{"compound": "a-InGaZnO₄ surface with an areal OH density of 6.9 × 10¹⁴ cm⁻²", "system": "reaction OH* + MeOH → OMe* + H2O (surface group's replacement), cell area 1.16 nm²", "method": "transition-state theory on rev-vdW-DF2//r2SCAN+rVV10", "remark": "not checked against measurements; one patch of a glass that a learned potential made; the barrier may be largely the molecule's release from another site; the products lie above the transition state", "log10 of the pseudo-first-order rate constant (s⁻¹) for reaction of a free site with the gas at 1 Torr and 100 °C": 3.2, "log10 of the pseudo-first-order rate constant (s⁻¹) for reaction of a free site with the gas at 1 Torr and 200 °C": 2.5, "log10 of the pseudo-first-order rate constant (s⁻¹) for reaction of a free site with the gas at 1 Torr and 300 °C": 2.0, "log10 of the pseudo-first-order rate constant (s⁻¹) for reaction of a free site with the gas at 1 Torr and 400 °C": 1.7, "log10 of the rate constant (s⁻¹) for reaction from the adsorbed state at 100 °C": 3.5, "log10 of the rate constant (s⁻¹) for reaction from the adsorbed state at 200 °C": 5.2}